First-principles data

Q: What does r2SCAN+rVV10 give for BrSeY (space group Pmmn)?
A: The formation energy is -2.17 eV/atom.

Q: What does r2SCAN+rVV10 give for NaPb2BiTe4 (space group P1)?
A: The formation energy is -0.54 eV/atom.

Task: estimate the DFT-r2SCAN result for C4HfTa3 (space group Pm-3m).
Answer: formation energy -0.80 eV/atom

Task: estimate the DFT-r2SCAN result for CNScZr (space group R3m).
Answer: formation energy -1.48 eV/atom